Computed values

Within vdW-DF3-opt2, triclinic K2Mn(SO4)2·2H2O (P-1, #2) is found to have a cell length a of 6.486 Å, a b of 7.258 Å, a c lattice constant of 10.700 Å, a unit cell angle ∠(b, c) of 72.65 degrees, a β of 74.31 degrees and an angle between the a and b axes of 70.18 degrees.